Compound & Symmetry & Functional & Result \\
\hline
trinickel bis(arsenate) & P$\bar{1}$ & r²SCAN+U & magnetization M 0.0 μB/atom \\
C$_{17}$H$_{14}$N$_4$OS & P$\bar{1}$ & r²SCAN+rVV10 & hole effective mass along a direction 3° from [111] 1.5 m0; hole effective mass along a direction 15° from [1$\bar{1}$1] 4.3 m0; hole effective mass along a direction 15° from [10$\bar{1}$] 41 m0 \\
AgBr$_8$NpTl$_2$ & P2/m & r²SCAN+U & theoretical band gap E$_g$ 0.0 eV \\
ScTiRhPt & F-43m & r2SCAN meta-GGA & avg. Bader vol. (Sc) 9.6 Å3; avg. Bader vol. (Ti) 10.1 Å3; avg. Bader vol. (Rh) 21.1 Å3; avg. Bader vol. (Pt) 24.0 Å3 \\